Computed values

formula & space group & case & functional & E_f [eV] \\
\hline
Ta8Nb & I4/mmm & O(i)^0, niobium-rich, 27 atoms/cell & DFT-PBEsol & -3.82 \\